First-principles data

## Cu₂AsCl (space group P6̄m2), pressurized to 4 GPa
DFT (LDA) results
density of states N(E) averaged over approximately E_F ± 0.4 eV: 0.274 states/eV per atom